Computed values

According to PET-OMat-S (machine-learned potential), cubic YScAl4 (F-43m, no. 216) has a longitudinal sound velocity v_l (polycrystalline) of 6.856 km s⁻¹, a transverse wave speed c_T in a polycrystalline solid of 4.240 km s⁻¹ and a θ_D from the mean sound velocity of 519.0 K.
According to WC, cubic AlN (F-43m, no. 216) (-3% biaxial strain in the (001) plane) has a calculated VBM–CBM gap of 3.0 eV. Experiment gives unstrained AlN (zinc blende, F-43m) a band gap of 5.34 eV (indirect).
At the OFR2 level, tetragonal LaGeAl3 (I4mm, no. 107) shows a formation energy of -0.4 eV/atom.
According to mTASK, tetragonal Ba3BeN2O (P4/mmm, no. 123) has a hole conductivity effective mass (directional harmonic mean) of 0.885 m₀.